gallium nitride (0001) with a ruthenium overlayer
functional: r²SCAN with HSE06 band edges
remark: this method failed its lab check
n-type Schottky barrier height: 1.63 eV
p-type Schottky barrier height: 1.53 eV
expt.: Ru on GaN: Schottky barrier for electrons = 0.73 eV (n-type, Pt/Ru bilayer contact, I-V)

Pmn21 WTe2(001) on F-43m GaN(110)
functional: r²SCAN+rVV10 with HSE06 band edges
remark: this method failed a lab check: a barrier's change between two metals on one substrate
n-type Schottky barrier height: 1.35 eV
p-type Schottky barrier height: 1.65 eV

P4/mbm Ta3B2(100) on F-43m CdTe(110)
functional: r²SCAN+rVV10 with HSE06 band edges
remark: this method failed a lab check: a barrier's change between two metals on one substrate
n-type Schottky barrier height: 0.34 eV
p-type Schottky barrier height: 0.95 eV

gallium nitride (000-1) with a ZrCr2 overlayer
functional: r²SCAN with HSE06 band edges
remark: this method failed its lab check
n-type Schottky barrier height: 1.23 eV
p-type Schottky barrier height: 1.92 eV

amorphous Ge0.8Al0.2O1.9 on GaN
functional: r²SCAN with hybrid band edges
remark: a learned potential made the glass; this method failed a lab check: barrier for electrons
conduction band offset (Ge0.8Al0.2O1.9 relative to GaN): 1.319 eV

TaRu(111)/monoclinic zirconia(111) contact
functional: r²SCAN+rVV10 with HSE06 band edges
remark: this method failed a lab check: a barrier's change between two metals on one substrate
n-type Schottky barrier height: 0.93 eV
p-type Schottky barrier height: 4.27 eV

silicon(001) with an α-FeSi2 overlayer, with N segregated at the interface
functional: r²SCAN with HSE06 band edges
remark: this method failed its lab check
n-type Schottky barrier height: 0.69 eV
p-type Schottky barrier height: 0.43 eV

6H-SiC(000-1) with a europium overlayer
functional: r²SCAN with HSE06 band edges
remark: this method failed its lab check
n-type Schottky barrier height: 2.21 eV
p-type Schottky barrier height: 0.70 eV

ZrNi2Si2 on AlN(10-10)
functional: r²SCAN with HSE06 band edges
remark: this method failed its lab check
n-type Schottky barrier height: 2.46 eV
p-type Schottky barrier height: 3.15 eV

silicon(001) with a calcium monosilicide overlayer, with Se segregated at the interface
functional: r²SCAN with HSE06 band edges
remark: this method failed its lab check
n-type Schottky barrier height: 0.66 eV
p-type Schottky barrier height: 0.46 eV

silicon(001) with an YCo5 overlayer
functional: r²SCAN with HSE06 band edges
remark: this method failed its lab check
n-type Schottky barrier height: 0.43 eV
p-type Schottky barrier height: 0.69 eV

gallium nitride (10-10) with a MgGa2 overlayer
functional: r²SCAN with HSE06 band edges
remark: this method failed its lab check
n-type Schottky barrier height: 1.33 eV
p-type Schottky barrier height: 1.82 eV

silicon(001) with a ZrW2 overlayer
functional: r²SCAN with HSE06 band edges
remark: this method failed its lab check
n-type Schottky barrier height: 0.28 eV
p-type Schottky barrier height: 0.84 eV

amorphous Al0.6Sc0.4O1.5 on GaN
functional: r²SCAN with hybrid band edges
remark: a learned potential made the glass; this method failed a lab check: barrier for electrons
conduction band offset (Al0.6Sc0.4O1.5 relative to GaN): 2.148 eV

α-Ga2O3(0001) with a palladium antimonide overlayer
functional: r²SCAN with HSE06 band edges
remark: this method failed its lab check
n-type Schottky barrier height: 1.65 eV
p-type Schottky barrier height: 2.97 eV

chromium aluminum carbide (0001)/cubic hafnium oxide (111) contact
functional: r²SCAN+rVV10 with HSE06 band edges
remark: this method failed a lab check: a barrier's change between two metals on one substrate
n-type Schottky barrier height: 1.64 eV
p-type Schottky barrier height: 3.79 eV